Calculated properties

Formula, Symmetry, Functional, Calculated direct band gap [eV]
PtVSbS6, P21/m, r²SCAN+rVV10, 0.22